[optPBE-vdW] Hf3ZrN2 in P-3m1, O substituting for N (next to 6 Hf), 1 in 12: density of states within about 0.4 eV of the Fermi energy = 0.659 states/eV per atom
[DFT (LDA)] monoclinic CdMg3Te6Zn2 in Cm, no. 8: electron band mass = 0.12 m0